1. Sc6SiTe3Se2 (space group C2/m, #12): r2SCAN states at Fermi level with spin-orbit coupling 0.52 per eV per atom
2. YRhAu2 (space group I4/mmm): r2SCAN volume 18.2 Å³ per atom
3. Mo4Rh3Ir2 (space group C2/m, #12): r2SCAN mean interband ε2 from 800 to 2500 nm 79
4. RhIrB (space group Fdd2, #43): r2SCAN mean Bader charge (Rh) 0.05 e, mean Bader charge (Ir) -0.29 e, mean Bader charge (B) 0.24 e
5. ZrIr4Sn6 (space group I-42m, #121): r2SCAN theoretical band gap with spin-orbit coupling 0.00 eV
6. La3CoTe (space group Pnma): r2SCAN+rVV10 states at the Fermi level per eV per atom of its element (La 5d) 0.46, states at the Fermi level per eV per atom of its element (La 4f) 0.048, states at the Fermi level per eV per atom of its element (Co 3d) 0.15, states at the Fermi level per eV per atom of its element (Te 5s) 0.007, states at the Fermi level per eV per atom of its element (Te 5p) 0.060
7. C22H24O2 (space group P-1, #2): r2SCAN+rVV10 formation energy -0.15 eV per atom
8. InTe (space group P4/m): r2SCAN+rVV10 states at Fermi level with spin-orbit coupling 0.27 per eV per atom